DFT results

HSE06+rVV10 on r²SCAN+rVV10 geometries run on single Bi adatom on a free-standing h-BN monolayer containing a single B vacancy (remark: not checked against measurements; the saddle is unconfirmed; assumes that the spin changes freely) finished: barrier to pass through the sheet from where it lands = 7.06 eV